Computed values

| formula | method | remark | result |
|---|---|---|---|
| Cu$_{3}$Al(001) [Pmmn]/WC(11-20) [P-6m2] interface | r²SCAN+rVV10 | - | work of separation 3.34 J/m²; shortest distance across 2.11 Å; contact potential -0.212 eV |
| Au(111) on Mo2C(101) (ζ-Fe2N structure) | r²SCAN+rVV10 | - | work of separation 2.81 J/m²; work of adhesion (at most twice the metal's surface energy) 2.45 J/m²; contact angle 0 degrees; spacing 1.95 Å |
| LiZn(111) [Fd-3m]/LiGa(111) [Fd-3m] interface | r²SCAN+rVV10 | - | work of separation 1.78 J/m²; shortest distance across 2.62 Å; contact potential -0.162 eV |
| In(101) in contact with Ta$_{2}$C(01−11) (anti-CdI2 structure) | r²SCAN+rVV10 | - | work of separation 2.21 J/m²; work of adhesion (at most twice the metal's surface energy) 1.03 J/m²; contact angle 0 degrees; spacing 2.28 Å |
| TiAl(101) in contact with Ti-terminated Ti$_{2}$SnC(0001) (211 MAX structure) | r²SCAN+rVV10 | - | work of separation 4.00 J/m²; work of adhesion (at most twice the metal's surface energy) 4.00 J/m²; contact angle 17.4 degrees; spacing 2.43 Å |
| Pd$_{2}$Si(10-10) [P-62m]/Cu$_{2}$GeTe$_{3}$(101) [Imm2] interface, coincidence cell 2 | r²SCAN+rVV10 | - | work of separation 1.79 J/m²; shortest distance across 2.33 Å; contact potential 0.140 eV |
| CaCl$_{2}$(100) [Pnnm]/Ge(100) [Fd-3m] interface, coincidence cell 2 | r²SCAN+rVV10 | - | work of separation 0.321 J/m²; shortest distance across 2.45 Å; interface dipole 0.848 eV |
| CdCN$_{2}$(01-12) [R-3m]/CaWO$_{4}$(001) [I4$_{1}$/a] interface | r²SCAN+rVV10 | - | work of separation 0.549 J/m²; shortest distance across 2.38 Å; interface dipole -0.141 eV |
| Au(111) [Fm-3m]/RbNdSe$_{2}$(0001) [R-3m] interface | r²SCAN+rVV10 | this method failed a lab check: work of separation | work of separation 0.389 J/m² |
| CoSi$_{2}$(111) [Fm-3m]/Mg$_{2}$Si(111) [Fm-3m] interface | r²SCAN+rVV10 | this method failed a lab check: work of separation | work of separation 1.22 J/m² |
| Fm-3m SrSe(100) on Pm-3m SrZrO3(100) | r²SCAN+rVV10 | - | work of separation 0.846 J/m²; shortest distance across 2.50 Å; interface dipole 0.431 eV |
| PbSe(110) [Fm-3m]/CuInS$_{2}$(110) [I-42d] interface | r²SCAN+rVV10 | - | work of separation 0.625 J/m²; shortest distance across 2.61 Å; interface dipole -0.949 eV |
| Ru(0001) in contact with NaCl(110) (rock salt structure) | r²SCAN+rVV10 | this method failed a lab check: a work of adhesion's change between two substrates | work of separation 0.650 J/m²; work of adhesion (at most twice the metal's surface energy) 0.647 J/m²; contact angle 143 degrees |
| Fd-3m ScNi2(111) on P63/mmc TaS2(0001) | r²SCAN+rVV10 | - | work of separation 2.77 J/m²; shortest distance across 2.15 Å; contact potential -2.34 eV |
| BN(110) [F-43m]/InTaO$_{4}$(110) [P2/c] interface | r²SCAN+rVV10 | - | work of separation 1.99 J/m²; shortest distance across 1.50 Å; interface dipole 0.985 eV |
| Cu(100) [Fm-3m]/CaSnF$_{6}$(11-20) [R-3] interface | r²SCAN+rVV10 | this method failed a lab check: work of separation | work of separation 0.502 J/m² |